Crystal; System; Theory; Remark; Initial-state ΔBE(Zn 1s) vs. the Zn mean in the defect-free film [eV]; Initial-state Zn 1s core-level binding energy shift relative to the same atom in the defect-free structure [eV]
amorphous InGaZnO4 of low density (4.75 g/cm³); "Zn atom (bonded to 4 O; 2.93 Å from the defect) at interstitial H (charge -1; as H on metal; nearest metals Zn at 1.7 Å, In at 1.8 Å, Zn at 2.9 Å, In at 3.2 Å and Ga at 3.3 Å)"; DFT (r2SCAN); "not checked against measurements; a learned potential made the glass; usually not the lowest form at this charge; without the cell's charged background, about 0.2 eV higher per unit of positive charge; with the core hole its sign may differ"; 0.27; 0.06